Computed values

tetragonal (P42/nmc) ZrO2 with Mn on 3.12% of the cation sites and compensating vacancies on 1.56% of the O sites, stress-free, one quasi-random Zr31MnO63 cell | r2SCAN+rVV10 | effective coordination number of Mn: 5.3 | mean bond length of Mn: 2.158 Å | effective coordination number of Zr: 6.7 | mean bond length of Zr: 2.155 Å | effective coordination number of O: 3.4 | mean bond length of O: 2.155 Å
non-polar Pbcn phase of HfO2 with 3.12% of the cations replaced by Mn and 1.56% of the O sites vacant for charge compensation, zero external stress, random alloy modelled by one Hf31MnO63 SQS | r2SCAN+rVV10 | effective coordination number of Mn: 4.9 | mean bond length of Mn: 2.093 Å | effective coordination number of Hf: 5.8 | mean bond length of Hf: 2.077 Å | effective coordination number of O: 2.9 | mean bond length of O: 2.078 Å